With r²SCAN+rVV10, we obtain for the reaction AlCl3(NH3)* + NH3(g) → AlCl3(NH3)2* at a top Al atom (originally bonded to 3 O) on bare α-Al2O3(0001) (1.37 nm² cell) (remark: not checked against measurements; a state may be metastable) a reaction energy for uptake of the ligand of -1.36 eV.